Calculated properties

Task: estimate the r2SCAN result for Bi on Ga's site in beta-Ga2O3 (space group C2/m) (octahedral Ga site, neutral).
Answer: on-site force constant of Bi along the softest direction 14.2 eV/Å², Bi self-force constant in the principal direction of intermediate stiffness 18.9 eV/Å² and largest eigenvalue of the on-site force-constant matrix of Bi 21.6 eV/Å²